Calculations on V_O with added S near the a-Al$_2$O$_3$/a-InGaZnO$_4$ interface (0.2 Å into the amorphous InGaZnO4 from interface 1) with HISS (remark: one site in one model; a lower structure may be missing; the passivant doesn't stay bonded at the defect; includes a wider rearrangement of the stack; an unsure charge correction; its depth differs with its charge; not checked against measurements) yield a ΔE$_r$ of passivation with orthorhombic S$_8$ as source (ΔE$_r$ < 0 exothermic), E$_F$ = midgap of a-InGaZnO$_4$ of -2.79 eV and a passivation energy, H$_2$S in and H$_2$ out, exothermic < 0, Fermi level at amorphous InGaZnO$_4$ mid-gap of -2.29 eV.
With G0W0@ωB97X-D3(BJ)//ωB97X-D3(BJ), we obtain for gaseous Hf(MeCp)(NMe2)2 (name: bis(dimethylamido)(methylcyclopentadienyl)hafnium) (remark: not checked against measurements) a binding energy of occupied level 25, counted from the highest, with levels of like energy grouped of 38.8 eV and a binding energy of occupied level 26, counted from the highest, with levels of like energy grouped of 39.1 eV.
Calculations on an In-for-Si substitution in 4H-carborundum (4H polytype, hexagonal (h) Si site, charge -1) with r²SCAN + T-matrix (remark: not checked against measurements; the defect's scattering is probably a little low; a charged defect's resonance can depend on the cell's size) yield a lowest phonon resonance frequency (sharp or broad resonance) in the scattering phase shifts of 4.5 THz.
Calculations on Zr at the Cu/rock-salt TaN coincidence interface (Cu(111) ∥ TaN(111), Ta-terminated) (one solute atom per 0.72 nm², matched at 13:9 surface cells, rotated by 13.9°, TaN strained by -2.3% and -2.3%) with RPBE (remark: not checked against measurements; an idealized interface, with no sites tried inside the TaN; the partner has distorted) yield an energy change on moving the solute from a substitutional site in bulk Cu to the most stable segregation site of -0.48 eV.
Calculations on 2H-phase MoS$_2$ (P63/mmc) with 3.12% Ta-for-Mo substitution (dopant concentration 5.8×10²⁰ cm⁻³) (bulk layered crystal, periodic array of neutral dopants, at the undoped r2SCAN+rVV10 lattice, no spin-orbit coupling) with HSE06 on r²SCAN+rVV10 geometries (remark: this method missed its lab check) yield a theoretical hole-induced band gap change in the pristine host (jellium model, equal carrier density) of -0.048 eV, an optical mass of the pristine host at the same hole density with compensating jellium of 0.764 m_e and an unscreened plasma energy of the pristine host with as many holes and a uniform compensating background charge of 1.02 eV.
Calculations on (V_O + H) near the interface of amorphous SiO$_2$ with overlying monoclinic HfO$_2$(001) (5.9 Å into the monoclinic HfO2 from interface 1) with HSE (remark: one site in one model; the passivant doesn't stay bonded at the defect; its depth differs with its charge; this method missed its lab check) yield an isotropic 177Hf hyperfine splitting constant of the atom bearing the most spin density, in the +2 charge state of 158.3 MHz.
Calculations on a Zr-for-Al substitution complexed with an Y-for-Al substitution in wurtzite aluminium nitride (charge 0, spin 1/2, about Cs symmetry, nucleus: Al with 4 N at 1.86 to 1.90 Å, 3.21 Å from the atom with the most spin, mean of 2 alike) with HSE yield a spin density integrated over the atom's Voronoi cell of 0.007 electrons, a spin-up minus spin-down s occupation in the atom's PAW sphere of 0.002 electrons and a PAW-sphere p spin population of the atom of 0.002 electrons.
With rev-vdW-DF2, we obtain for the band of the antisymmetric deformation of CH3 bonded to Ir (mixed with the antisymmetric deformation of CH3 bonded to Ga; 2 modes per cell) at the reacting site after the step GaMe3 → GaMe2* + Me* on bare Ir(111) surface (1.0 nm² cell) (remark: such values missed their lab check in r2SCAN+rVV10; the product may have lower forms) an intensity-weighted average harmonic wavenumber of 1390 cm^-1.
Calculations on an O atom (bonded to 1 In and 2 Ga; 3.57 Å from the defect) at an O vacancy holding two H (charge 0; as two H on metals; the missing O was bonded to 2 In and 1 Ga; nearest metals Ga at 1.7 Å, In at 2.2 Å, In at 2.2 Å, In at 3.6 Å and Ga at 3.7 Å) in amorphous In-Ga-O with In:Ga = 1:1 with r²SCAN (remark: not checked against measurements; a learned potential made the glass; with the core hole its sign may differ) yield an initial-state oxygen 1s core-electron binding energy minus its mean value in the film without defects of 0.01 eV and an initial-state contribution to the O 1s binding energy shift, referenced to the same atom with no defect present of 0.05 eV.
Calculations on the gas-phase silylation reaction MoO$_2$I$_2$ + SiH$_2$Cl$_2$ → MoO$_2$(SiHCl$_2$)I + HI with transition-state theory with Eckart tunneling on PW6B95-D3(BJ)//ωB97X-D3(BJ) (remark: not checked against measurements) yield a log10 k at 100 °C (high-pressure limit, k in cm³ molecule⁻¹ s⁻¹) of -36.2, a log10 k at 200 °C (high-pressure limit, k in cm³ molecule⁻¹ s⁻¹) of -31.6, a log10 k at 300 °C (high-pressure limit, k in cm³ molecule⁻¹ s⁻¹) of -28.7 and a log10 k at 400 °C (high-pressure limit, k in cm³ molecule⁻¹ s⁻¹) of -26.6.
With r²SCAN+rVV10, we obtain for the antipolar Pbca phase of Hf$_{0.5}$Zr$_{0.5}$O$_2$ with 3.12% cation-site La and 1.56% anion-site H substitution (stress-free, one quasi-random Zr16Hf15LaO63H cell) an average effective coordination number of O of 3.4, a mean interatomic distance from O to its bonded neighbors of 2.143 Å, an average effective coordination number of H of 2.9 and a mean interatomic distance from H to its bonded neighbors of 2.103 Å.
Calculations on the reaction Co* + 2 HCl(g) + 2 CO(g) → Co vacancy holding 2 H + CoCl2(CO)2(g) at a top Co atom (originally bonded to 5 O) on bare CoO(100) (1.42 nm² cell) with HSE06-D3(BJ)//r²SCAN+rVV10 (remark: not checked against measurements; a structure isn't fully relaxed; another spin state is close in energy) yield an overall ΔE per removed atom of -0.90 eV.
Calculations on a Sb interstitial in V$_2$AlC (vanadium aluminium carbide) (space group P6$_3$/mmc) with PBEsol on r²SCAN geometries (remark: not checked against measurements; it pushes an atom of Al off its site) yield a Sb defect formation energy (reference: elemental bulk Sb) of 4.17 eV.
Calculations on the reaction NH3* → NH2* + H* on Ru(0001) precovered with 3.1 Me-amd per nm² (1.59 nm² cell, Me-amd: N,N'-dimethylacetamidinate) with r²SCAN+rVV10//rev-vdW-DF2 (remark: the same calculation in rev-vdW-DF2 missed its lab check on clean surfaces' barriers) yield an activation barrier relative to the adsorbed reactant of 1.30 eV, a reverse reaction barrier with respect to separately adsorbed products of 1.79 eV and an apparent activation energy relative to the gas-phase reactant of 0.59 eV.
With r²SCAN+rVV10 on rescaled rev-vdW-DF2 geometries, we obtain for B diffusion into the Al/Ru-terminated RuAl(110) surface (1.3 B atoms/nm², from its most stable site up to 2.15 Å deep to that 2.15 to 4.3 Å deep) (remark: not checked against measurements; the slab may have a lower magnetic state) an overall barrier height excluding zero-point energy of 1.45 eV.
Calculations on the N-N pair (N off-centre on a vacant Ni site) in NiSi (space group Pnma) (MnP type structure, 96-site supercell, 2.60 Å apart, on lattice sites 2.65 Å apart, sharing no host neighbours, one N beside 3 Si, one N beside 3 Si and 1 Ni) with r²SCAN (remark: not checked against measurements; may include binding to the vacancy beside N; the interaction reaches far, so further shells and periodic images may matter) yield a binding energy of the complex (positive if association is favoured) of 1.636 eV.
Calculations on interstitial H in amorphous In-W oxide (In:W = 14:1) (charge -1, with H bonded to In at 1.89 Å, In at 2.18 Å, and 2.61 Å from the nearest O) with r²SCAN (remark: a learned potential made the glass; this method's wavenumbers just missed their lab check) yield a highest harmonic wavenumber of H of 1266 cm^-1 and a net atomic charge of H from Bader analysis of -0.45 e.
With LC-ωPBE-D3(BJ)/SMD//B3LYP-D4, we obtain for the aqueous oxidation of the Al-Sb bond of AlCl2(H2O)-SbH2 (a cluster model of AlSb) by Br2 (3 further explicit waters, etchant at 1 mol/L, one-step oxidation) (remark: this method missed its lab check; rough, as its top isn't a saddle; the metal has fewer neighbors than in many solids, so may react far more easily than its film; the metal may hold too few waters; ωB97M-V's barriers on metals are below measured ones) a free energy of activation ΔG$_{act}$ (25 °C, max. rise from reactants or any prior minimum) of 7.6 kJ/mol and a log10 k (Eyring, per bond, k in s⁻¹, 25 °C, 1 M etchant) of 11.5.
With ωB97M-V//r²SCAN+rVV10, we obtain for the etch step (*GeH)(*Si)2Si(OH) + HF(g) → (*GeH)(*Si)SiF(OH) + *SiH (HF breaking the Si-Si back bond) on OH- and H-capped Si$_{0.5}$Ge$_{0.5}$(100) (each dimer's Si bearing OH, its Ge bearing H, on alternate sides of the row) (at a site where one Si atom starts bonded to O at 1.66, Si at 2.35, Si at 2.37, Ge at 2.47 Å, 1.22 nm² cell) (remark: r2SCAN+rVV10 missed its lab check on barriers; one random arrangement of the alloy) an activation energy from the adsorbed state of 1.86 eV, a transition state energy with respect to the separated reactants of 1.21 eV and an E$_a$,rev of 2.31 eV.
With ωB97M-V/SMD//B3LYP-D4, we obtain for TS2 for the aqueous HO$_2$⁻ oxidation of the Si-Si bond in the SiH(SiH$_3$)$_2$-SiH$_3$ silicon cluster (1 further explicit water, etchant at 1 mol/L, multistep oxidation; at this point: Si-O forms, Si-Si breaks and O-O breaks) a Si–Si(leaving group) Wiberg bond index of 0.62, an IAO partial charge of the central Si of -0.07 e, a leaving-silicon IAO charge of 0.73 e and a Wiberg bond index (WBI) for the incipient Si–O bond of 0.13.
With r²SCAN+rVV10, we obtain for C-doped tetragonal (P42/nmc) ZrO$_2$ with C on 3.12% of anion sites and charge-compensating O vacancies on 3.12% of O sites (stress-free, Zr32C2O60 cell) (remark: this method missed its lab check) an energy difference from the polar Pca2_1 phase, E − E(Pca2_1) of -9.9 meV per formula unit.
Calculations on the reaction C5H5* → C5H4* + H* (ligand's decomposition on a metal; following CpH → C5H5* + H) on Cu(111) clean surface (0.88 nm² cell) with transition-state theory on RPBE//r²SCAN+rVV10 yield a log10 of the rate constant in s⁻¹ at 100 °C of -10.9, a log10 of the rate constant in s⁻¹ at 200 °C of -5.9, a log10 of the rate constant in s⁻¹ at 300 °C of -2.5 and a log10 of the rate constant in s⁻¹ at 400 °C of -0.2.
With HSE, we obtain for F migration by the interstitial mechanism in ZnTe (space group F-43m) (path: the lowest for long-range travel, charge -1) (remark: not checked against measurements) a lowest principal value of the elastic dipole difference, saddle point minus orientation-averaged ground state (positive = expansive) of -3.4 eV, an intermediate principal value of the saddle-point elastic dipole tensor relative to the orientation-averaged ground state (positive = expansive) of -3.1 eV and a largest eigenvalue of ΔP$_{ij}$ = P$_{ij}$(saddle) − ⟨P$_{ij}$(ground state)⟩ averaged over orientations (positive for lattice expansion) of 5.4 eV.
Calculations on the gas-phase dissociative ionization e⁻ + MoMeCl5 → MoMeCl4 + Cl⁺ + 2 e⁻ with CCSD(T)//ωB97X-D3(BJ) (remark: not checked against measurements; some of this molecule's thresholds have a large triples correction) yield a thermochemical reaction threshold ΔE(0 K) of 14.27 eV.